First-principles data

| Formula | Space group | Case | Theory | Result |
|---|---|---|---|---|
| zirconium vanadium antimonide (Zr₅VSb₂) | I4/mcm | - | r2SCAN, from the optical spectrum | intraband plasma frequency 2.78 eV |
| CdAlSbTe | Pmn21 | - | DFT-r2SCAN | calculated density 5.02 g/cc; decomposition energy (negative if stable) 9 meV per atom; cohesive energy 2.78 eV/atom |
| tin(IV) sulfide | Fd-3m | - | DFT-HSE06 | cell volume per atom 23.6 A^3/atom |
| Zr-Cu-Al compound ZrCu₇Al₅ | Imm2 | - | DFT-r2SCAN | formation energy -0.33 eV/atom |
| AlTi2O5 | Cmcm | (023) surface | DFT-r2SCAN | work function 3.58 eV |
| magnesium zinc nitride (Mg₂ZnN₂) | I4/mmm | - | Boltzmann equation in the hybrid HSE06 | wave-like tunneling fraction of κL at 300 K from the Boltzmann transport equation with HSE06 1.72 %; κL anisotropy (max/min) at 300 K from the HSE06 phonon BTE 1.25; smallest principal value of the lattice thermal conductivity tensor at 300 K (HSE06) 15.2 W m⁻¹ K⁻¹; mean relative phonon linewidth at 300 K (BTE, HSE06) 1.68 %; mean phonon thermal conductivity at 300 K from Boltzmann transport with the HSE06 hybrid functional 16.48 W m⁻¹ K⁻¹ |
| Mg₂Ge₂SbP₃ | C2 | - | DFT-r2SCAN | cell volume per atom 24.1 A^3/atom |
| palladium tin germanide (Pd₈Sn₂Ge) | P4/mmm | - | Ziman's formula (on r2SCAN's electron-phonon coupling, with PBEsol's spin-orbit correction) | relative increase in electron-phonon resistivity with temperature at 300 K in r²SCAN (spin-orbit correction included, if any) 0.349 % per K |